Calculated properties

[r2SCAN+rVV10] sodium lithium plutonium bromide NaLiPuBr6 [#163]: electron band mass = 14.00 m₀
[DFT-r2SCAN] hafnium niobium aluminum carbide HfNb3Al2C2 [#156]: real part of the relative permittivity at 633 nm = 4.5, imaginary part of the dielectric function at 633 nm = 17